DFT results

At the DFT-HSE06 level, Li2Mo3Te4 (space group P-1) shows a theoretical minimum direct band gap of 1.50 eV and a bandgap calculated with spin–orbit coupling (SOC) of 1.30 eV.